r²SCAN run on zb-GaN:Be,Ge with Be on 8.33% and Ge on 8.33% of cation sites, fully relaxed, single Ga40Be4Ge4N48 SQS (remark: not checked against measurements) finished: a lattice parameter = 4.453 Å
LDA run on Be-doped wurtzite Zn0.67Mg0.33O with Be on 4.17% of cation sites, fully relaxed, single Zn30Mg16Be2O48 SQS (remark: not checked against measurements) finished: a lattice parameter = 3.182 Å, unit-cell dimension along the c axis = 5.083 Å
LDA run on planar-constrained hexagonal h-Al0.75Sc0.25N doped with Hf on 6.25% of cation sites and charge-balanced by 2.08% cation vacancies, epitaxially strained to the (0001) plane of the wurtzite phase at -3% biaxial strain, single Al32Sc12Hf3N48 SQS (remark: not checked against measurements) finished: a lattice parameter = 3.160 Å, unit-cell dimension along the c axis = 4.575 Å
r²SCAN run on cubic zinc-blende ZnO with Y substituted on 12.5% of the cation sites and 6.25% of the cation sites left vacant for charge compensation, fully relaxed, single Zn39Y6O48 SQS (remark: not checked against measurements) finished: a lattice parameter = 4.594 Å
LDA run on co-substituted layered hexagonal AlN (no buckling allowed) with Si at a cation fraction of 8.33% and C at an anion fraction of 8.33%, fully relaxed, single Al44Si4C4N44 SQS (remark: not checked against measurements) finished: a lattice parameter = 3.266 Å, unit-cell dimension along the c axis = 4.145 Å
LDA run on perovskite-type BaTiO3 in which strontium replaces 1 of the barium atoms and hafnium replaces 1 of the titanium atoms in 8 formula units, one quasirandom cell at its zero-stress lattice parameters, R3m space group, pseudocubic axes ordered a ≤ b ≤ c (remark: not checked against measurements) finished: unit cell parameter a = 3.964 Å, b-axis length = 3.964 Å, length of lattice vector c = 3.964 Å, formula-unit volume = 62.30 Å³, average cation–anion–cation bond angle between linked octahedra = 174.1 degrees, greatest deviation of any interaxial angle from 90° = 0.1 degrees
GGA-PBEsol run on layered hexagonal (held flat) GaN with Gd on 33.3% of the cation sites, clamped to the wurtzite phase's (0001) plane at +3% biaxial strain, one quasi-random Ga32Gd16N48 cell (remark: not checked against measurements) finished: a lattice parameter = 3.507 Å, unit-cell dimension along the c axis = 4.960 Å
r2SCAN+rVV10 run on perovskite CaTiO3 with 1 Zn for Ti and 1 O vacancy in 8 formula units, lowest arrangement found, stress-free, space group P1, pseudocubic axes a ≤ b ≤ c (remark: not checked against measurements) finished: unit cell parameter a = 3.809 Å, b-axis length = 3.820 Å, length of lattice vector c = 3.822 Å, formula-unit volume = 55.60 Å³, average cation–anion–cation bond angle between linked octahedra = 153.8 degrees, greatest deviation of any interaxial angle from 90° = 1.0 degrees